First-principles data

We ran r²SCAN on a slab model of the (0001) surface of tantalum germanide TaGe2 (≈9 Å thick, Ge → As substitution at the outermost Ge sites) and found that its N(E) within ~0.2 eV of EF is 0.382 states/eV per atom.